Compound & Space group & Functional & Result \\
\hline
WMo$_2$Te$_2$Se$_4$ & #156 & r²SCAN + spin-orbit coupling & valence spin splitting 430 meV; conduction spin splitting 16 meV \\
Rb$_4$PoS & #166 & r²SCAN + spin-orbit coupling & valence spin splitting 0.00 meV; valence spin splitting coefficient α 0.00 eV Å; conduction spin splitting 0.00 meV; conduction spin splitting coefficient α 0.00 eV Å \\
C$_3$H$_{10}$NO$_3$P & #4 & r²SCAN + spin-orbit coupling & valence spin splitting 0.00 meV; conduction spin splitting 0.00 meV \\
C6H24F6N2O2Sn & C2/m & r²SCAN + spin-orbit coupling & valence spin splitting 0.00 meV; valence spin splitting coefficient α 0.00 eV Å; conduction spin splitting 0.00 meV; conduction spin splitting coefficient α 0.00 eV Å \\
C12H15ClN2OS & P-1 & r²SCAN + spin-orbit coupling & valence spin splitting 0.00 meV; valence spin splitting coefficient α 0.00 eV Å; conduction spin splitting 0.00 meV; conduction spin splitting coefficient α 0.00 eV Å \\
HfP$_2$S$_7$ & #70 & r²SCAN + spin-orbit coupling & valence spin splitting 0.00 meV; valence spin splitting coefficient α 0.00 eV Å; conduction spin splitting 0.00 meV; conduction spin splitting coefficient α 0.00 eV Å \\
CsNi$_2$S$_3$ & #164 & r²SCAN + spin-orbit coupling & valence spin splitting 0.00 meV; valence spin splitting coefficient α 0.00 eV Å; conduction spin splitting 0.00 meV; conduction spin splitting coefficient α 0.00 eV Å \\
BaPtF & #166 & r²SCAN + spin-orbit coupling & valence spin splitting 0.00 meV; valence spin splitting coefficient α 0.00 eV Å; conduction spin splitting 0.00 meV; conduction spin splitting coefficient α 0.00 eV Å \\
C$_{11}$H$_{12}$F$_2$N$_4$O$_3$ & #4 & r²SCAN + spin-orbit coupling & valence spin splitting 0.00 meV; conduction spin splitting 0.00 meV \\
Na$_5$VO$_4$F$_2$ & #38 & r²SCAN + spin-orbit coupling & valence spin splitting 0.00 meV; conduction spin splitting 0.00 meV \\
NaTlF$_2$ & #129 & r²SCAN + spin-orbit coupling & valence spin splitting 0.00 meV; valence spin splitting coefficient α 0.00 eV Å; conduction spin splitting 0.00 meV; conduction spin splitting coefficient α 0.00 eV Å \\
SrSiAs$_2$ & #122 & r²SCAN + spin-orbit coupling & valence spin splitting 5 meV; valence spin splitting coefficient α 0.18 eV Å; conduction spin splitting 14 meV \\
CsSb$_4$O$_6$Br & #191 & r²SCAN + spin-orbit coupling & valence spin splitting 0.00 meV; valence spin splitting coefficient α 0.00 eV Å; conduction spin splitting 0.00 meV; conduction spin splitting coefficient α 0.00 eV Å \\
La$_2$TcO$_5$ & #87 & r²SCAN + spin-orbit coupling & valence spin splitting 0.00 meV; valence spin splitting coefficient α 0.00 eV Å; conduction spin splitting 0.00 meV; conduction spin splitting coefficient α 0.00 eV Å \\
Tl2PdICl3 & Amm2 & r²SCAN + spin-orbit coupling & valence spin splitting 0.00 meV; conduction spin splitting 12 meV; conduction spin splitting coefficient α 0.10 eV Å \\
Ag$_2$MgSnS$_4$ & #82 & r²SCAN + spin-orbit coupling & valence spin splitting 2 meV; valence spin splitting coefficient α 0.07 eV Å; conduction spin splitting 0.00 meV \\
C$_9$H$_6$IN & #14 & r²SCAN + spin-orbit coupling & valence spin splitting 0.00 meV; valence spin splitting coefficient α 0.00 eV Å; conduction spin splitting 0.00 meV; conduction spin splitting coefficient α 0.00 eV Å \\
zinc hydrazinecarboxylate (ZnC$_2$O$_4$N$_4$H$_6$) & #7 & r²SCAN + spin-orbit coupling & valence spin splitting 0.00 meV; conduction spin splitting 0.00 meV \\
Ag$_2$PbSeS & #108 & r²SCAN + spin-orbit coupling & valence spin splitting 20 meV; valence spin splitting coefficient α 0.68 eV Å; conduction spin splitting 150 meV; conduction spin splitting coefficient α 2.1 eV Å \\
C22H16N2O14 & P-1 & r²SCAN + spin-orbit coupling & valence spin splitting 0.00 meV; valence spin splitting coefficient α 0.00 eV Å; conduction spin splitting 0.00 meV; conduction spin splitting coefficient α 0.00 eV Å \\
BaCaSn$_2$O$_6$ & #26 & r²SCAN + spin-orbit coupling & valence spin splitting 0.00 meV; conduction spin splitting 0.00 meV \\
Ca5Ge2N6 & C2/c & r²SCAN + spin-orbit coupling & valence spin splitting 0.00 meV; valence spin splitting coefficient α 0.00 eV Å; conduction spin splitting 0.00 meV; conduction spin splitting coefficient α 0.00 eV Å \\
In$_2$TeSe$_2$ & #109 & r²SCAN + spin-orbit coupling & valence spin splitting 0.00 meV; conduction spin splitting 5 meV; conduction spin splitting coefficient α 0.32 eV Å \\
RbNa2BO3 & Pmmn & r²SCAN + spin-orbit coupling & valence spin splitting 0.00 meV; valence spin splitting coefficient α 0.00 eV Å; conduction spin splitting 0.00 meV; conduction spin splitting coefficient α 0.00 eV Å \\